## Mg3PtO2(BO3)2 (space group C2/m)
r2SCAN results
effective mass of holes in the b direction: 1.7 m₀
hole effective mass along [001]: 2.0 m₀

## ScWO4 (space group Cmmm)
r2SCAN+U results
hole effective mass along [001]: 0.58 m₀
effective mass of holes in the b direction: 8.3 m₀

## CaSe4Y2 (space group #62)
r2SCAN+rVV10 results
hole effective mass along [001]: 0.29 m₀
a-axis hole effective mass: 1.2 m₀
effective mass of holes in the b direction: 2.3 m₀

## FO3PZn (space group #2)
r2SCAN results
hole effective mass along a direction 14° from [01−1]: 2.1 m₀
hole effective mass at 14 degrees from the crystallographic a direction: 2.6 m₀

## AcGaLa2N4 (space group #63)
r2SCAN results
a-axis hole effective mass: 1.1 m₀
effective mass of holes in the b direction: 6.5 m₀
hole effective mass along [001]: 11 m₀

## C16H18O6 (space group #2)
r2SCAN+rVV10 results
a-axis hole effective mass: 1.6 m₀

## AgBr6CsV (space group #5)
r2SCAN+U+rVV10 results
effective mass of holes in the b direction: 1.6 m₀
a-axis hole effective mass: 12 m₀

## Ag5KS3 (space group #190)
r2SCAN results
in-plane (ab) hole effective mass: 0.79 m₀
hole effective mass along [001]: 2.5 m₀

## C16H20O2 (space group #2)
r2SCAN+rVV10 results
hole effective mass mh* at 6° from the (100) normal: 2.1 m₀
hole effective mass at 8° from the b axis: 6.8 m₀
hole effective mass at 6 degrees from the direction perpendicular to the ab plane: 25 m₀

## MnP2Rb2S6 (space group #14)
r2SCAN+rVV10 results
hole effective mass along a direction 7° from [10−1]: 8.9 m₀
hole effective mass along a direction 19° from [101]: 32 m₀

## C16H12ClNOS (space group #2)
r2SCAN+rVV10 results
hole effective mass at 15 degrees from the crystallographic a direction: 2.4 m₀
hole effective mass at 16 degrees from the direction perpendicular to the ab plane: 10 m₀
effective hole mass at 6 degrees from the direction perpendicular to the a–c plane: 18 m₀

## ordered Cs0.5K0.5NaTe (space group #99)
r2SCAN+rVV10 results
in-plane (ab) hole effective mass: 1.1 m₀
hole effective mass along [001]: 8.2 m₀

## ILaPo (space group #59)
r2SCAN+rVV10 results
a-axis hole effective mass: 0.48 m₀
effective mass of holes in the b direction: 0.75 m₀
hole effective mass along [001]: 4.5 m₀

## Mg5CrS6 (space group C2/m)
r2SCAN results
effective mass of holes in the b direction: 1.3 m₀
hole effective mass at 16 degrees from the direction perpendicular to the ab plane: 2.4 m₀
hole effective mass at 16 degrees from the crystallographic a direction: 37 m₀

## Br12CaSr5 (space group #12)
r2SCAN+rVV10 results
hole effective mass mh* normal to the (001) plane: 0.69 m₀
a-axis hole effective mass: 2.1 m₀
effective mass of holes in the b direction: 2.1 m₀

## Bi3Cl7Po (space group #156)
r2SCAN+rVV10 results
in-plane (ab) hole effective mass: 3.8 m₀
hole effective mass along [001]: 3.3 m₀

## C28H32O4S2 (space group #2)
r2SCAN+rVV10 results
a-axis hole effective mass: 0.51 m₀
effective hole mass at 3 degrees from the direction perpendicular to the a–c plane: 7.8 m₀

## AgCl6NaNp (space group #163)
r2SCAN+rVV10 results
in-plane (ab) hole effective mass: 6.5 m₀
hole effective mass along [001]: 5.4 m₀

## BiCdF6Li (space group #163)
r2SCAN results
in-plane (ab) hole effective mass: 1.7 m₀
hole effective mass along [001]: 1.2 m₀

## K4PoSe (space group #123)
r2SCAN+rVV10 results
in-plane (ab) hole effective mass: 2.0 m₀

## NNbO2Sr (space group #46)
r2SCAN results
hole effective mass along [001]: 0.53 m₀
effective mass of holes in the b direction: 4.8 m₀
a-axis hole effective mass: 19 m₀

## CrO8RbSe2 (space group #147)
r2SCAN results
in-plane (ab) hole effective mass: 14 m₀

## AgCuH4Rb2 (space group #70)
r2SCAN results
a-axis hole effective mass: 0.76 m₀
hole effective mass along [001]: 2.7 m₀
effective mass of holes in the b direction: 8.2 m₀

## O14Pb3TeV2Zn3 (space group #150)
r2SCAN results
in-plane (ab) hole effective mass: 4.2 m₀
hole effective mass along [001]: 2.3 m₀